DFT results

r2SCAN run on MgTaScAs [Pmmn, no. 59], constrained to the ScTaInAs lattice finished: near-Fermi-level density of states (DOS, window half-width ≈ 0.2 eV) = 0.561 states/eV per atom
PBEsol run on CsReS4 [I41/amd] finished: crystallographic density Dx = 3.804 g/cm3, nearest-neighbor distance averaged over all atoms = 2.393 Å, lattice parameter a = 6.551 Å, c lattice constant = 18.20 Å, mean first-shell distance at the S site = 2.143 Å
PBEsol run on VTiCN [P4/mmm, no. 123] finished: volume = 9 Å³ per atom
rVV10 run on SnGe7S8 [Cm, no. 8], constrained to the SnGe7Se8 lattice finished: nearest-neighbor distance averaged over all atoms = 2.483 Å, mean distance d_avg of the 3 nearest atoms from the S site = 2.552 Å